Calculated properties

[r²SCAN shifted to the HSE06 gap+SOC] monoclinic InO11P3Pb2 in P2_1/c: n (λ = 589 nm, E nearly ⊥ ab) = 1.86, refractive index at 589 nm for light polarized along b = 1.86, refractive index at 589 nm for light polarized at 3° to a = 1.88
[r²SCAN shifted to the HSE06 gap] tetragonal Cd2GeP4Si in I-4: index of refraction at 589 nm for light polarized perpendicular to the c-axis = 3.56, refractive index n in the crystallographic c direction at λ = 589 nm = 3.62
[r²SCAN shifted to the HSE06 gap] monoclinic B2MgO6Pb2 in C2/m: n (λ = 589 nm, E nearly ⊥ ab) = 2.09, refractive index at 589 nm for light polarized along b = 2.20, refractive index at 589 nm for light polarized at 9° to a = 2.25
[r²SCAN+rVV10 shifted to the HSE06 gap] monoclinic Cs2S10Sb2Sn3 in P2_1/c: refractive index at 589 nm for light polarized at 6° to a = 2.53, refractive index at 589 nm for light polarized along b = 2.57, n (λ = 589 nm, E nearly ⊥ ab) = 2.62
[r²SCAN+U+rVV10 shifted to the HSE06 gap] trigonal Br6CsKMo in P312: index of refraction at 589 nm for light polarized perpendicular to the c-axis = 2.34, refractive index n in the crystallographic c direction at λ = 589 nm = 1.44
[r²SCAN+rVV10 shifted to the HSE06 gap] tetragonal La2SrTe4 in I-42d: index of refraction at 589 nm for light polarized perpendicular to the c-axis = 3.65, refractive index n in the crystallographic c direction at λ = 589 nm = 3.66
[r²SCAN+rVV10 shifted to the HSE06 gap] Tl2CdSnCl6 in R-3: index of refraction at 589 nm for light polarized perpendicular to the c-axis = 2.17, refractive index n in the crystallographic c direction at λ = 589 nm = 2.10
[r²SCAN+rVV10 shifted to the HSE06 gap] triclinic C17H13NO in P-1: refractive index at 589 nm for light polarized at 16° to a = 1.61, refractive index n at 14° from [010] (λ = 589 nm) = 2.13, refractive index at 21° from [001] at a wavelength of 589 nm = 2.33
[r²SCAN+rVV10 shifted to the HSE06 gap] monoclinic AgGeTe3 in Cc: refractive index at 34° from [001] at a wavelength of 589 nm = 4.42, refractive index at 589 nm for light polarized along b = 4.03, refractive index at 589 nm for light polarized at 24° to a = 4.26
[r²SCAN shifted to the HSE06 gap] Mg2ZnO3 in P-3m1: index of refraction at 589 nm for light polarized perpendicular to the c-axis = 1.81, refractive index n in the crystallographic c direction at λ = 589 nm = 1.82
[r²SCAN shifted to the HSE06 gap] triclinic Ag2F8LiPb in P1: refractive index at 19° from [001] at a wavelength of 589 nm = 1.30, refractive index n at 38° from [010] (λ = 589 nm) = 1.51, n (λ = 589 nm, E nearly ⊥ bc) = 1.71
[r²SCAN+rVV10 shifted to the HSE06 gap] Cs3Nb2AsSe11 in Cc: refractive index at 589 nm for light polarized along b = 2.85, refractive index at 39° from [001] at a wavelength of 589 nm = 3.00, refractive index at 589 nm for light polarized at 30° to a = 3.49
[r²SCAN shifted to the HSE06 gap] trigonal CsF6HgSc in P312: index of refraction at 589 nm for light polarized perpendicular to the c-axis = 1.49, refractive index n in the crystallographic c direction at λ = 589 nm = 1.46
[r²SCAN+rVV10 shifted to the HSE06 gap] monoclinic C14H8Br2 in C2/c: refractive index at 18° from [001] at a wavelength of 589 nm = 1.62, refractive index at 589 nm for light polarized along b = 2.21, refractive index at 589 nm for light polarized at 40° to a = 2.45
[r²SCAN+rVV10 shifted to the HSE06 gap] triclinic AgSTe in P1: refractive index at 35° from [001] at a wavelength of 589 nm = 4.84, refractive index n at 28° from [010] (λ = 589 nm) = 4.16, refractive index at 589 nm for light polarized at 30° to a = 4.06
[r²SCAN+rVV10 shifted to the HSE06 gap] monoclinic K2NpTe3 in C2/m: RI (λ = 589 nm, ⊥ ab plane) = 2.57, refractive index at 589 nm for light polarized along b = 3.39, n (E ∥ a, λ = 589 nm) = 3.46